First-principles data

triclinic Mn$_{9}$Ni$_{3}$O$_{16}$ (P1)
functional: r²SCAN+U
bulk modulus: 175 GPa

monoclinic MoInFeO$_{6}$ (P2$_{1}$)
functional: r²SCAN+U
V/N: 12.9 Å³/atom

monoclinic W$_{2}$SnO$_{7}$ (P2/c)
functional: HSE
calculated electronic band gap: 2.44 eV

orthorhombic MnSi$_{2}$ (manganese disilicide) (Fddd)
functional: PBEsol+DMFT at 600 K with a fixed double counting
spectral weight on magnetic ions normalised to the total at the poorer edge of the DMFT energy gap, assigned 0 if there is no gap or a broad band sets it: 0.00 %
DMFT average long-lived local moment per Mn atom: 0.65 μ_B

KTiCd₅ (P4/nmm, no. 129)
functional: r²SCAN
remark: the magnetic order is undecided
net spin moment: 0.00 μ_B/atom

FeIn2SiSe6 (C2)
functional: r²SCAN+rVV10
V/N: 27.2 Å³/atom

monoclinic Ga$_{2}$GeSb (Cm)
functional: r²SCAN+rVV10
V/N: 25.2 Å³/atom

cubic RuCa$_{2}$H$_{6}$ (Fm$\bar{3}$m)
functional: r²SCAN
ρ$_{calc}$: 3.35 g/cm3
formation energy with respect to competing phases: -265 meV per atom
E$_{coh}$ per atom: 3.43 eV/atom
experiment: density = 3.32 g/cm³ (fluorite-type metal lattice)

triclinic TiN$_{2}$O$_{6}$ (P$\bar{1}$)
functional: r²SCAN+U+rVV10
calculated minimum direct energy gap: 1.66 eV

tetragonal V$_{2}$HfCr$_{4}$Sc$_{2}$Ba$_{4}$As$_{2}$O$_{8}$ (P4/mmm)
functional: r²SCAN
G: 64 GPa
modulus of elasticity in tension: 158 GPa

orthorhombic Zr$_{2}$CuO$_{5}$ (P2$_{1}$2$_{1}$2$_{1}$)
functional: r²SCAN
largest local moment: 0.67 μ_B
net magnetization: 0.00 T
ferromagnetic stabilization energy relative to the lowest competing magnetic order: -4 meV per magnetic atom

hexagonal CoGd(10$\bar{1}$3) slab (P6$_{3}$/mmc)
functional: r²SCAN
electron work function: 3.13 eV